[PBEsol] 8H-zinc sulfide, neutral missing Zn atom (site 2 of 4), S-rich environment, 48 atoms per supercell (remark: doubtful): energy of formation = 2.47 eV
[PBE+D3(BJ)] ScLuO2Br2 (No. 99), freestanding sheet, 2-layer-thick film (remark: doubtful): CBM depth below vacuum = 4.50 eV
[r2SCAN] NbTaTiC3 (No. 156), Sn on the Ta site, 1-in-4 replacement: electronic density of states near the Fermi level (within about 0.4 eV) = 0.294 states/eV per atom
[PET-OMAD-S (machine-learned potential)] MgCd3I8, sheet (remark: doubtful: the cell and its end members may not have kept one structure): mixing energy relative to isostructural CdI2 and MgI2 sheets = 0.779 meV atom⁻¹
[LDA] Ga2Li3 (No. 166), (0001) surface plane, film 9.2 angstroms in thickness: electronic density of states near the Fermi level (within about 0.2 eV) = 0.482 states/eV per atom
[SCAN] Ta2O5 (C2/m), N substituting for O (site 2 of 3), 1 in 20: computed gap between the highest occupied and lowest unoccupied levels = 1.813 eV
[PBEsol] ordered Ge0.875Si0.125 (No. 35), neutral O interstitial, Ge-rich environment, 32 atoms per supercell: energy of formation = -2.09 eV
[LDA+U] ordered CuGa0.5Al0.5O2 (No. 12), neutral missing Cu atom, (10-10)-oriented, in-plane biaxial strain of +2.4%, supercell size 32 atoms (remark: doubtful: the moment doesn't fit the electron count, so bands are partly filled on this k-mesh): M_tot per cell = 0.568 Bohr magnetons, largest atomic spin magnetic moment = 0.118 Bohr magnetons